Calculated properties

| crystal | symmetry | system | theory | remark | result |
|---|---|---|---|---|---|
| LaCoPdSb2(110) | P4/nmm | 9.0 Å film | vdW-DF2 | - | workfunction 3.99 eV |
| KInS | Cmcm | - | PET-OMAD-S (machine-learned potential) | - | B0 24 GPa |
| Hf4ZnInN2 | P-6m2 | neutral N vacancy, 32-atom cell, from the pure elements | DFT-HSE06 | doubtful: it includes the strain energy of another functional's geometry | formation energy 4.48 eV |
| Fe6GeSi | P4/mmm | - | DFT-PBEsol | - | average DOS within approximately ±0.4 eV of the Fermi level 0.945 states/eV per atom; spin polarisation near the Fermi level -50.62 %; largest atomic spin magnetic moment 2.134 μB |
| Ca7Sn2GeN2 | Cmmm | Sn_Ca (q = 0) defect (site 1 of 4), 24-atom cell | MS1 | - | average DOS within approximately ±0.4 eV of the Fermi level 0.207 states/eV per atom |
| Mg3Au2Zn4(010) | C2/m | 8.5 Å film | DFT-PBEsol | - | surface formation energy 1.07 J/m2 |
| MgHg4STeSe3 | Pm | - | DFT-r2SCAN | - | calculated bandgap 0.00 eV |
| RuAl5 | I4/mcm | - | DFT-PBEsol | - | B0 110 GPa |